Computed values

Within PET-MAD-S 1.6 (machine-learned potential), tetragonal BaInTe2F (#123) (remark: without LO-TO splitting) is found to have a highest Γ-point phonon frequency of 311 1/cm.
Within rVV10, GaSF (P3m1) (at 2 GPa) is found to have an average volume per atom of 18.8 Å^3/atom.